Computed values

PET-MAD-S 1.6 (machine-learned potential) gives BiSb3Si6S18 in P3, trigonal (remark: doubtful: the cell and its end members may not have kept one structure) a formation energy referenced to the P63/m phases of Bi2Si3S9 and Sb2Si3S9 of 0.993 meV per atom.